First-principles data

With DD-PBE0 on HSE06 geometries, we obtain for the vacancy-Sn pair (V$_\text{Ga}$–Sn$_\text{Ga}$) in cubic GaAs (charge 0, spin 1, about Cs symmetry, nucleus: As with 3 Ga at 2.44 to 2.46 Å, 3.71 Å from the atom with the most spin, mean of 2 alike) (remark: probably depends on the cell's size; rough, as it's sensitive to the k-mesh) a C$_{Q}$(⁷⁵As) of 30.1 MHz.